DFT results

formula & system & functional & remark & reactive adsorption energy from the gas (negative if exothermic) [eV] \\
\hline
BCl3 adsorbed on GaN(10-10), with one F on each top Ga and one H on each top N & coverage 1.01 per nm², reacted: split into BFCl2 (with F from the surface, unbound) and Cl (on Ga), 1 B-Cl bond opened & HSE06-D3//r2SCAN+rVV10 & not checked against measurements; other products may be lower & -1.48 \\
F2 adsorbed on Si(111), with one Cl on each top Si atom & coverage 0.87 per nm², reacted: split into 2 × F (on Si), 1 F-F bond opened & HSE06-D3//r2SCAN+rVV10 & not checked against measurements; other products may be lower & -5.81 \\
GeH$_{4}$/chlorinated rutile-TiO$_{2}$(110) (Cl_t 2.6 nm⁻², Cl_br 2.6 nm⁻²) & coverage 0.87 per nm², reacted: split into GeH2 (on Cl and O) and H2 (unbound), 2 Ge-H bonds opened and 1 H-H bond formed & RPBE-D3//r2SCAN+rVV10 & not checked against measurements; depends on the slab's thickness; other products may be lower & -0.62 \\
acetylacetone (enol) adsorbed on bare tetragonal SrTiO3(001), TiO2-ended & coverage 0.83 per nm², reacted: split into C5H7O2 (on Ti) and H (on O), 1 O-H bond opened & r2SCAN+rVV10 & the real surface's reconstruction is left out; other products may be lower & -2.46 \\
C$_{2}$H$_{6}$ on bare TiN(111) (Ti termination) & coverage 1.08 per nm², reacted: split into C2H2 (on Ti) and 4 × H (on Ti), 4 C-H bonds opened & rev-vdW-DF2 & the same calculation in r2SCAN+rVV10 missed its lab check; other products may be lower & -5.39 \\
NH$_{2}$ adsorbed on OH-terminated amorphous Ta$_{2}$O$_{5}$ (4.7 OH nm⁻²) & coverage 0.79 per nm², reacted: NH4 (with H2 from the surface, unbound) & r2SCAN+rVV10 & not checked against measurements; one small patch, and a learned potential made the glass; the surface is metastable, as it has a lower form; other products may be lower & -0.98 \\
ruthenocene on clean Ni(111) & coverage 1.20 per nm², reacted: split into RuC5H5 (on Ni) and C5H5 (on Ni), 5 Ru-C bonds opened & rev-vdW-DF2 & the same calculation in r2SCAN+rVV10 missed its lab check; other products may be lower & -1.78 \\
SiH$_{2}$Cl$_{2}$ on bare (11$\bar{2}$0)-oriented 4H-SiC & coverage 0.93 per nm², reacted: split into SiH2Cl (on C and Si) and Cl (on Si), 1 Si-Cl bond opened & ωB97M-V//r2SCAN+rVV10 & the same calculation in r2SCAN+rVV10 missed its lab check; other products may be lower & -3.43 \\
pyridine adsorbed on chlorinated α-Al2O3(0001), with 5.1 terminal Cl and 5.1 bridging OH per nm² & coverage 0.73 per nm², reacted: C5H6N (with H from the surface, unbound) & ωB97M-V//r2SCAN+rVV10 & not checked against measurements; other products may be lower & -1.82 \\
adsorption structure of HBr on bare, non-hydroxylated β-Si$_{3}$N$_{4}$(10$\bar{1}$0) & coverage 0.76 per nm², reacted: split into Br (on Si) and H (on N), 1 Br-H bond opened & rev-vdW-DF2//r2SCAN+rVV10 & not checked against measurements; other products may be lower & -3.94 \\
trisilylamine adsorbed on fluorinated rutile SnO2(110), with 4.7 terminal F and 4.7 bridging F per nm² & coverage 0.78 per nm², reacted: 1 of its Si on 2 F, rearranged, and in the adsorbate 1 Si-H bond opened and 1 N-H bond formed & rev-vdW-DF2//r2SCAN+rVV10 & not checked against measurements; electrons probably enter the slab's conduction band, so it's sensitive to the cell and method; depends on the slab's thickness; other products may be lower & -2.90 \\